Relaxed structures from a DFT study of the aqueous equilibrium [Fe(CH3N5)2(OH)2(H2O)2]⁺ ⇌ [Fe(CH2N5)(CH3N5)(OH)2(H2O)2] + H⁺; ligand, in any protonation state: 5-aminotetrazolate

They can include metastable forms and fragments. Learned potentials proposed many of the starting structures.

A dissolved species (2 C, 1 Fe, 9 H, 10 N and 3 O atoms, sextet), relaxed in B3LYP-D4 in a continuum of water:
25
pbc="F F F"
Fe -0.521 -0.523 -0.716
N -0.929 2.775 0.447
C -1.346 1.795 1.232
N -1.281 0.47 0.974
N -1.816 -0.17 2.044
N -2.202 0.661 2.923
N -1.925 1.897 2.449
H -0.478 2.496 -0.436
H -0.994 3.744 0.743
N 2.832 0.335 -1.404
C 2.576 -0.898 -0.903
N 1.35 -1.336 -0.529
N 1.548 -2.583 -0.024
N 2.803 -2.867 -0.1
N 3.491 -1.844 -0.644
H 3.702 0.461 -1.911
H 2.017 0.871 -1.709
O -1.079 -2.337 0.483
O -1.663 -1.149 -2.043
O 0.041 1.095 -1.539
H -2.147 2.735 2.988
H -0.216 -2.803 0.587
H -1.363 -2.055 1.374
H -2.073 -2.007 -1.858
H -0.328 1.237 -2.426

A dissolved species (2 C, 1 Fe, 11 H, 10 N and 4 O atoms, sextet), relaxed in B3LYP-D4 in a continuum of water:
28
pbc="F F F"
Fe 0.08 -0.39 -1.214
N -1.897 -1.139 1.939
C -0.563 -1.126 1.973
N 0.276 -0.914 0.947
N 1.533 -1.04 1.435
N 1.516 -1.31 2.681
N 0.217 -1.369 3.049
H -2.34 -0.763 1.098
H -2.419 -1.163 2.81
N 2.638 2.097 -1.118
C 1.422 2.42 -0.591
N 0.338 1.622 -0.637
N -0.663 2.335 -0.077
N -0.207 3.489 0.288
N 1.101 3.589 -0.016
H 2.775 1.1 -1.289
H 3.436 2.596 -0.736
O -0.704 -2.451 -1.291
O -0.346 -0.175 -3.04
O 1.912 -0.792 -1.441
O -2.042 0.119 -0.603
H -0.055 -1.576 4.011
H -1.238 -2.762 -0.542
H -1.252 -2.602 -2.079
H -1.255 0.08 -3.255
H 2.358 -1.032 -0.611
H -2.672 0.084 -1.34
H -1.95 1.074 -0.35

A dissolved species (2 C, 1 Fe, 9 H, 10 N and 3 O atoms, sextet), relaxed in B3LYP-D4 in a continuum of water:
25
pbc="F F F"
Fe -0.081 0.008 0.214
N -1.513 3.203 -0.55
C -2.209 2.136 -0.939
N -1.837 0.852 -0.797
N -2.833 0.09 -1.299
N -3.787 0.817 -1.735
N -3.426 2.105 -1.523
H -0.534 3.01 -0.287
H -1.808 4.132 -0.832
N 1.661 -3.128 0.292
C 2.33 -2.066 0.742
N 1.885 -0.798 0.764
N 2.859 -0.044 1.319
N 3.865 -0.761 1.638
N 3.564 -2.034 1.289
H 2.141 -4.014 0.172
H 0.817 -2.906 -0.257
O -0.272 -1.542 -0.889
O 0.757 1.708 -0.074
O -0.845 -0.117 1.928
H -4.032 2.879 -1.798
H 4.226 -2.796 1.439
H -1.149 -1.645 -1.29
H 1.606 1.814 0.382
H -1.386 -0.905 2.091

A dissolved species (2 C, 1 Fe, 11 H, 10 N and 4 O atoms, sextet), relaxed in B3LYP-D4 in a continuum of water:
28
pbc="F F F"
Fe 0.87 -0.518 -0.979
N -2.619 -1.192 -1.629
C -2.379 -0.178 -0.794
N -1.169 0.26 -0.409
N -1.375 1.278 0.456
N -2.623 1.488 0.628
N -3.281 0.588 -0.142
H -3.558 -1.324 -1.993
H -1.792 -1.488 -2.178
N 2.218 2.253 0.853
C 1.703 1.275 1.599
N 1.248 0.097 1.147
N 0.835 -0.602 2.22
N 1.01 0.056 3.301
N 1.557 1.239 2.942
H 2.042 2.152 -0.163
H 2.364 3.17 1.263
O -0.042 -1.287 -2.521
O 2.583 -1.357 -1.128
O 0.182 -2.38 0.218
O 1.433 1.223 -1.6
H -4.3 0.56 -0.178
H 1.785 1.951 3.636
H 0.486 -1.978 -2.946
H 2.632 -2.239 -0.729
H -0.731 -2.645 0.025
H 0.186 -2.113 1.161
H 0.735 1.71 -2.062

A dissolved species (2 C, 1 Fe, 11 H, 10 N and 4 O atoms, sextet), relaxed in B3LYP-D4 in a continuum of water:
28
pbc="F F F"
Fe -0.286 -0.86 0.147
N -2.259 1.501 -1.634
C -1.214 0.935 -2.301
N -0.378 0.02 -1.772
N 0.55 -0.217 -2.728
N 0.279 0.504 -3.767
N -0.824 1.244 -3.547
H -2.566 0.998 -0.8
H -2.988 1.912 -2.21
N 0.714 0.455 3.204
C 0.964 1.222 2.144
N 0.699 0.917 0.861
N 1.077 1.976 0.11
N 1.555 2.902 0.846
N 1.498 2.461 2.125
H 0.467 -0.523 2.996
H 1.079 0.715 4.115
O -2.044 -0.331 0.593
O 1.755 -1.454 -0.678
O 0.141 -1.869 1.706
O -0.947 -2.707 -0.899
H 1.828 3.034 2.902
H -2.348 -0.565 1.483
H 1.673 -1.18 -1.624
H 1.883 -2.416 -0.693
H 0.971 -2.368 1.684
H -0.631 -2.79 -1.814
H -0.647 -3.514 -0.45

A dissolved species (2 C, 1 Fe, 11 H, 10 N and 4 O atoms, sextet), relaxed in B3LYP-D4 in a continuum of water:
28
pbc="F F F"
Fe -0.117 -0.064 -0.047
N -0.202 2.38 2.447
C -1.294 1.579 2.327
N -1.44 0.626 1.378
N -2.681 0.108 1.564
N -3.233 0.714 2.562
N -2.404 1.647 3.073
H 0.65 2.029 2.007
H -0.083 2.849 3.34
N 2.873 -0.068 -1.859
C 1.93 -0.98 -2.215
N 0.701 -1.064 -1.657
N 0.058 -2.051 -2.331
N 0.856 -2.522 -3.229
N 2.043 -1.882 -3.199
H 2.752 0.352 -0.936
H 3.829 -0.276 -2.135
O 1.468 0.611 0.695
O -1.968 -0.809 -0.939
O -0.388 1.705 -1.215
O -0.006 -1.914 1.066
H 1.916 0.04 1.339
H -1.79 -1.633 -1.433
H -2.63 -0.985 -0.242
H -0.516 2.517 -0.695
H 0.336 1.902 -1.833
H -0.77 -2.095 1.64
H 0.11 -2.714 0.526

A dissolved species (2 C, 1 Fe, 9 H, 10 N and 3 O atoms, sextet), relaxed in B3LYP-D4 in a continuum of water:
25
pbc="F F F"
Fe -0.019 0.121 -0.104
N -2.035 1.904 2.249
C -0.818 2.394 2.019
N 0.104 1.872 1.191
N 1.183 2.686 1.229
N 0.983 3.666 2.02
N -0.262 3.512 2.531
H -2.199 0.954 1.881
H -2.602 2.283 3.001
N 2.164 -2.237 -1.674
C 0.858 -2.456 -1.819
N -0.133 -1.714 -1.294
N -1.301 -2.26 -1.701
N -1.092 -3.281 -2.437
N 0.251 -3.43 -2.531
H 2.832 -2.937 -1.982
H 2.411 -1.54 -0.955
O -1.507 -0.477 0.939
O 1.794 -0.334 0.309
O -0.326 1.215 -1.617
H -0.648 4.178 3.201
H 0.665 -4.192 -3.068
H -2.11 -1.084 0.485
H 2.356 0.414 0.561
H -0.549 0.742 -2.433

A dissolved species (2 C, 1 Fe, 9 H, 10 N and 3 O atoms, sextet), relaxed in B3LYP-D4 in a continuum of water:
25
pbc="F F F"
Fe 0.316 1.088 0.955
N -2.17 -3.691 1.275
C -1.389 -2.682 0.78
N -1.192 -1.504 1.375
N -0.313 -0.877 0.568
N -0.001 -1.63 -0.455
N -0.657 -2.777 -0.355
H -2.895 -3.408 1.93
H -2.483 -4.375 0.59
N 0.035 1.695 -2.478
C 1.158 1.115 -2.064
N 1.521 0.903 -0.786
N 2.713 0.264 -0.805
N 3.101 0.077 -2.004
N 2.151 0.599 -2.816
H -0.093 1.922 -3.46
H -0.534 2.149 -1.754
O -0.648 2.479 0.152
O -1.127 0.843 2.562
O 1.698 1.444 2.139
H -0.725 0.938 3.44
H 2.198 2.266 2.016
H -1.504 2.696 0.552
H -1.403 -0.109 2.476
H 2.245 0.573 -3.832

A dissolved species with 12 outer waters (2 C, 1 Fe, 35 H, 10 N and 16 O atoms, sextet), relaxed in B3LYP-D4 in a continuum of water:
64
pbc="F F F"
Fe 0.288 -0.781 0.831
N -1.598 0.978 -1.767
C -0.334 0.53 -2.052
N 0.513 -0.01 -1.161
N 1.668 -0.207 -1.834
N 1.524 0.187 -3.056
N 0.279 0.662 -3.236
H -1.979 0.595 -0.902
H -2.252 0.949 -2.555
N 2.368 0.185 3.478
C 2.046 1.155 2.62
N 1.241 1.037 1.547
N 1.22 2.246 0.947
N 1.949 3.083 1.58
N 2.483 2.431 2.631
H 1.788 -0.664 3.417
H 2.843 0.423 4.344
O -1.535 -0.204 0.969
O 2.411 -1.387 0.479
O 0.449 -1.613 2.561
O -0.189 -2.658 -0.082
H 3.124 2.909 3.31
H -1.877 -0.427 1.861
H 2.559 -1.077 -0.444
H 2.476 -2.37 0.447
H -0.365 -1.489 3.088
H -0.323 -2.662 -1.072
H 0.524 -3.316 0.093
O -3.468 -1.68 -0.283
H -2.733 -1.172 0.149
H -3.362 -2.588 0.041
O -0.598 -2.832 -2.722
H -1.5 -2.456 -2.913
H 0.016 -2.323 -3.272
O -0.99 1.225 -5.592
H -0.448 1.031 -4.772
H -0.716 0.56 -6.242
O -3.261 0.578 -4.237
H -2.517 0.819 -4.846
H -4.065 0.948 -4.631
O -3.121 -1.923 -3.021
H -3.285 -1.763 -2.061
H -3.204 -1.046 -3.458
O -2.135 -0.951 3.631
H -2.828 -1.595 3.843
H -2.246 -0.237 4.278
O 1.619 -3.9 3.236
H 1.185 -3.019 3.034
H 2.409 -3.682 3.752
O 2.043 -4.099 0.592
H 2.474 -4.891 0.24
H 1.986 -4.203 1.578
O -2.261 2.445 1.483
H -1.974 1.53 1.258
H -1.828 2.993 0.803
O -0.659 3.484 -0.776
H 0.039 3.031 -0.246
H -1.123 2.734 -1.216
O 0.891 4.339 -2.923
H 0.332 4.083 -2.151
H 1.075 5.28 -2.79
O 4.157 3.719 4.393
H 5.009 3.269 4.516
H 3.785 3.788 5.287
